DFT results

When FeGa2Te4 (iron gallium telluride) in #111 (+2% biaxial strain in the (001) plane) is calculated with DFT (LDA), the density of electronic states g(E) within roughly 0.4 eV on either side of the Fermi level is 0.471 states/eV per atom and the maximum atom-resolved spin moment is 2.940 μ_B.
When intermetallic AuCdSn2 in #187 (P-6m2 order with 75% unlike pairs) is calculated with r2SCAN+D3(BJ), the density of electronic states g(E) within roughly 0.4 eV on either side of the Fermi level is 0.418 states/eV per atom.
We ran DFT (LDA) on Hf2Zr5N7 (hafnium zirconium nitride) in #166 and found that its density of electronic states g(E) within roughly 0.4 eV on either side of the Fermi level is 0.321 states/eV per atom.
We ran DFT (PBEsol) on Y2CoAl8 in P4/mmm and found that its density of electronic states g(E) within roughly 0.4 eV on either side of the Fermi level is 0.318 states/eV per atom.
When NbW3S8 in P-6m2 is calculated with DFT (r2SCAN) (remark: doubtful), the density of electronic states g(E) within roughly 0.4 eV on either side of the Fermi level is 0.181 states/eV per atom.
We ran DFT (r2SCAN) on orthorhombic Ba2LaCu3O7 (+2% biaxial strain in the (001) plane) and found that its density of electronic states g(E) within roughly 0.4 eV on either side of the Fermi level is 0.393 states/eV per atom and its average in-plane normal stress (+ tensile, − compressive) is 5.068 GPa.
We ran DFT (LDA) on Co3NiSi8 in Pm-3m and found that its density of electronic states g(E) within roughly 0.4 eV on either side of the Fermi level is 0.294 states/eV per atom.
When Ag2Ni3SbO8 in #166 (at 12 GPa) is calculated with TPSS, the density of electronic states g(E) within roughly 0.4 eV on either side of the Fermi level is 0.352 states/eV per atom, the DOS spin polarization near E_F is 90.86 % and the maximum atom-resolved spin moment is 0.847 μ_B.
When β-Ag2Te in #14 is calculated with DFT (r2SCAN) (remark: doubtful), the density of electronic states g(E) within roughly 0.4 eV on either side of the Fermi level is 0.040 states/eV per atom.
We ran GFN1-xTB (tight binding) on Si6CGe5 in P3m1 (+3% biaxial strain in the (0001) plane) and found that its density of electronic states g(E) within roughly 0.4 eV on either side of the Fermi level is 0.104 states/eV per atom, its E_strained − E_unstrained is 20.78 meV atom⁻¹ and its average in-plane normal stress (+ tensile, − compressive) is 5.004 GPa.
We ran revPBE on HfWTi2O8 (hafnium tungsten titanium oxide) in #21 and found that its density of electronic states g(E) within roughly 0.4 eV on either side of the Fermi level is 0.450 states/eV per atom, its DOS spin polarization near E_F is 66.30 % and its maximum atom-resolved spin moment is 0.654 μ_B.
We ran DFT (LDA) on Pt3CoSi4 (platinum cobalt silicide) in #11 (+2% biaxial strain in the (010) plane) and found that its density of electronic states g(E) within roughly 0.4 eV on either side of the Fermi level is 0.266 states/eV per atom, its E_strained − E_unstrained is 8.761 meV atom⁻¹ and its average in-plane normal stress (+ tensile, − compressive) is 4.705 GPa.
We ran DFT (r2SCAN) on Ga4B2N3As3 in #8 (on the lattice of Ga4B2N3Sb3) and found that its density of electronic states g(E) within roughly 0.4 eV on either side of the Fermi level is 0.220 states/eV per atom.
When CuMnV2S7 (copper manganese vanadium sulfide) in #5 is calculated with r2SCAN+rVV10, the density of electronic states g(E) within roughly 0.4 eV on either side of the Fermi level is 0.402 states/eV per atom, the DOS spin polarization near E_F is 47.44 % and the maximum atom-resolved spin moment is 3.545 μ_B.
We ran DFT (PBE) on Ru2CoNiSi8 (ruthenium cobalt nickel silicide) in #10 and found that its density of electronic states g(E) within roughly 0.4 eV on either side of the Fermi level is 0.368 states/eV per atom.
When HfZrNi2Al2 in P-62m is calculated with revTPSS, the density of electronic states g(E) within roughly 0.4 eV on either side of the Fermi level is 0.516 states/eV per atom.
We ran DFT (PBEsol) on Ti3CoSi8 in Pm-3m (on the lattice of CoNi3Si8) and found that its density of electronic states g(E) within roughly 0.4 eV on either side of the Fermi level is 0.568 states/eV per atom.
We ran DFT (PBE) on GePdO2 in #74 and found that its density of electronic states g(E) within roughly 0.4 eV on either side of the Fermi level is 0.168 states/eV per atom and its Γ-point frequency of the computational cell's topmost phonon branch is 586.3 cm^-1.
When intermetallic CoCu3Al8 in #5 is calculated with DFT (PBEsol), the density of electronic states g(E) within roughly 0.4 eV on either side of the Fermi level is 0.391 states/eV per atom.
When Fe3Au3O8 (iron gold oxide) in #155 (-3% biaxial strain in the (0001) plane) is calculated with DFT (PBEsol), the density of electronic states g(E) within roughly 0.4 eV on either side of the Fermi level is 0.584 states/eV per atom, the DOS spin polarization near E_F is -58.06 % and the maximum atom-resolved spin moment is 2.403 μ_B.
We ran DFT (LDA) on Ga5BAsSb5 in Pmm2 and found that its density of electronic states g(E) within roughly 0.4 eV on either side of the Fermi level is 0.085 states/eV per atom.
We ran DFT (PBEsol) on intermetallic Pt6Au5Zn in #187 and found that its density of electronic states g(E) within roughly 0.4 eV on either side of the Fermi level is 0.533 states/eV per atom.
We ran optB88-vdW on intermetallic Ru5Co3Al8 in #47 and found that its density of electronic states g(E) within roughly 0.4 eV on either side of the Fermi level is 0.592 states/eV per atom.
When Ni5Au7AgSb3 (nickel gold silver antimonide) in #38 is calculated with DFT (PBE), the density of electronic states g(E) within roughly 0.4 eV on either side of the Fermi level is 0.645 states/eV per atom.
When ordered Hf0.25Ti0.75Si in #31 (-0.5% biaxial strain in the (001) plane) is calculated with DFT (LDA) (remark: doubtful: the average over energy may be far from the value at the Fermi level itself, and can even change the other way), the density of electronic states g(E) within roughly 0.4 eV on either side of the Fermi level is 0.358 states/eV per atom.
We ran DFT (PBEsol) on W2MoReS8 (tungsten molybdenum rhenium sulfide) in #156 and found that its density of electronic states g(E) within roughly 0.4 eV on either side of the Fermi level is 0.249 states/eV per atom.
When rutile VO2 in P42/mnm (started as rutile) is calculated with MS2, the density of electronic states g(E) within roughly 0.4 eV on either side of the Fermi level is 0.371 states/eV per atom, the DOS spin polarization near E_F is 99.44 % and the maximum atom-resolved spin moment is 1.108 μ_B.
We ran DFT (r2SCAN) on Hf3Ta3BC5 in #8 (+0.8% biaxial strain in the (001) plane) and found that its density of electronic states g(E) within roughly 0.4 eV on either side of the Fermi level is 0.246 states/eV per atom.
When Ti2NbN3 in Pmmm (+2.25% shear strain between [001] and [010]) is calculated with DFT (PBEsol), the density of electronic states g(E) within roughly 0.4 eV on either side of the Fermi level is 0.425 states/eV per atom, the E_strained − E_unstrained is 2.245 meV atom⁻¹ and the σ_shear is 3.228 GPa.
We ran GFN1-xTB (tight binding) on AlB5As6 in Amm2 and found that its density of electronic states g(E) within roughly 0.4 eV on either side of the Fermi level is 0.107 states/eV per atom.
When a free-standing 2D crystal of NbS2 (niobium sulfide) (on the lattice of MoS2) is calculated with DFT (PBE), the density of electronic states g(E) within roughly 0.4 eV on either side of the Fermi level is 0.488 states/eV per atom.
We ran DFT (PBE) on ordered Sn0.25Ge1.75C in #8 and found that its density of electronic states g(E) within roughly 0.4 eV on either side of the Fermi level is 0.147 states/eV per atom.